First-principles data

[RPBE//rev-vdW-DF2] step in which adsorbed CCHCHCHO and adsorbed O react to give adsorbed CCHCHCO and adsorbed OH on W(110) (remark: not checked against measurements): ΔE_rxn (species adsorbed separately) = 0.63 eV
[r2SCAN on HSE06 geometries] Si, Si self-interstitial, charge -1, spin 1/2, about C2v symmetry, nucleus: Si with 4 Si at 2.35 to 2.37 Å, 5.25 Å from the atom with the most spin, mean of 4 alike (remark: probably depends on the cell's size; sensitive to the k-mesh): ∫(ρ↑ − ρ↓) dV over the atom's Voronoi cell = 0.017 electrons
[r2SCAN+rVV10] amorphous Hf2Si2O5N2, reaction Si-N + HF → Si-F + H-N of one molecule with one Si-N bond, at one 1.7 Å bond picked as typical, with the attacked Si bonded to 2 O and 2 N, and the leaving N to 3 Si at angles of 122° and 123° to the bond, with the molecule beside it, before it reacts (remark: a learned potential made the glass; other bonds change too): partial charge of the attacked silicon from Bader analysis = 3.18 e, net Bader charge on the departing N = -2.33 e, q_Bader(F of the molecule) = -0.81 e, net Bader charge on the transferring H = 0.79 e
[unimolecular rate theory on CCSD(T)//PBE0-D3(BJ)] gaseous CFCOH, p = 10 Pa, p(N2) = 100 Pa (remark: the same calculation in ωB97M-V missed its lab check on main-group rates; faster routes may be missing): log₁₀ k_uni,tot (s⁻¹), upper bound for one-step decomposition at T = 100 °C = -24.3, log₁₀ k_uni,tot (s⁻¹), upper bound for one-step decomposition at T = 200 °C = -16.5, log₁₀ k_uni,tot (s⁻¹), upper bound for one-step decomposition at T = 300 °C = -11.5, log₁₀ k_uni,tot (s⁻¹), upper bound for one-step decomposition at T = 400 °C = -8.0, T(k_tot,upper = 0.01 s⁻¹) for one-step unimolecular decomposition = 705 °C
[HISS] an O vacancy holding two H in amorphous InGaZnO4 of low density (5.24 g/cm³) (remark: a learned potential made the glass; not checked against measurements): standard deviation of the easiest single hop's barrier height over sites, for H hopping from metal to metal in charge state 0 = 0.44 eV, between-site standard deviation of the minimum single-jump migration energy E_m for going from two H on metal atoms to one on metal and one in an OH group at charge 0 = 0.40 eV, between-site standard deviation of the lowest one-step barrier height ΔE‡ for converting a pair of M–H species to H2 (net charge 0) = 0.32 eV
[ωB97X-D3(BJ)] gaseous GeMe2I2⁻, doublet, anion of: diiododimethylgermane: ZPE correction = 2.015 eV
[r2SCAN-D4//ωB97X-D3(BJ)] gas-phase ion-pair formation e⁻ + SiPhF2 → SiF2⁻ + Ph⁺ + e⁻ (remark: not checked against measurements): 0 K thermochemical threshold energy = 10.06 eV
[B2GP-PLYP-D3(BJ)//ωB97X-D3(BJ)] ion-pair production in the gas phase (e + AuCl(PF3) → PF3⁺ + AuCl⁻ + e) (remark: not checked against measurements): 0 K thermochemical threshold energy = 11.59 eV